Calculated properties

formula, space group, method, E_form [eV/atom]
CaAu5In, I-4m2, r2SCAN meta-GGA, -0.47